1. HfSe₆Ta₂ [C2/m], freestanding sheet, 1L nanosheet: r2SCAN+D3(BJ) work function 4.95 eV
2. WMoS3Se, As substituting for S (site 2 of 3) in a sheet, 8.33% As: GGA-PBEsol (remark: doubtful) work function 5.47 eV